| formula | system | functional | isotropic ¹³C hyperfine coupling a [MHz] | axial ¹³C hyperfine coupling b (A∥ = a + 2b) [MHz] | net spin on the atom (in its Voronoi cell) [electrons] |
|---|---|---|---|---|---|
| diamond (C) | Al_C-Va_C associate, charge 0, spin 1/2, about Cs symmetry, nucleus: C with 4 C at 1.54 to 1.56 Å, 2.46 Å from the atom with the most spin | PBEsol on HSE06 geometries | 10.0 | 2.47 | 0.018 |
| beta-CSi | C_Si-C_Si associate, 3C polytype, charge +1, spin 1/2, about Cs symmetry, nucleus: C with 1 C at 1.67 Å and 3 Si at 1.92 to 1.93 Å, 2.53 Å from the atom with the most spin | PBEsol on HSE06 geometries | 40.8 | 5.75 | 0.055 |